First-principles data

RPBE gives diffusion of the interstitial O along the Σ5 (210)[001] symmetric tilt grain boundary in L12 Al3Sc (remark: not checked against measurements) a ΔE$_{seg}$ (reference: same defect in bulk Al$_{3}$Sc, negative = segregation favored) of -0.66 eV.